DFT results

| compound | symmetry | case | method | remark | computed band gap [eV] |
|---|---|---|---|---|---|
| Ag8Al | I4/mmm | (001) slab, slab thickness = 6.1 Å | DFT (r2SCAN) | - | 0.00 |
| Nb3MoRu2 | P4/mmm | (110) slab, slab thickness = 6.7 Å | DFT-PBEsol | - | 0.00 |
| Hf4NbW3C6 | P1 | - | DFT (r2SCAN) | - | 0.00 |
| ordered Zr0.5Ti0.5N | I4_1/amd | (001) slab, slab thickness = 6.6 Å | DFT-PBEsol | - | 0.00 |
| SnPt3S8 | P2/m | two-dimensional (2D) nanosheet, 1L | HSE06+D3 | - | 2.36 |
| WC-type ruthenium monoboride | - | - | DFT (r2SCAN) | - | 0.00 |
| DyAu2In | Fm-3m | - | DFT (r2SCAN) | - | 0.00 |
| LiMn3Pt4Sn4 | P-43m | - | r²SCAN+rVV10 | - | 0.00 |
| Co4CuSe8 | F-43m | (001) slab, slab thickness = 14.6 Å | vdW-DF3-opt2 | - | 0.00 |
| RbLi2BiCl6 | R-3 | (11-20) slab, slab thickness = 13.1 Å | hybrid DFT (HSE06) | doubtful: the cells may differ in a second way, such as a distortion that only some of them made, so their differences needn't come from the stated change | 4.40 |
| Pd2Au4In3 | - | thin film exposing the (001) face, slab thickness of about 8 Å, indexed in the ordered cell, In atoms nearest the surface replaced with Ga | WC | - | 0.00 |
| Ti6CoS2 | P-62m | - | DFT (r2SCAN) | - | 0.00 |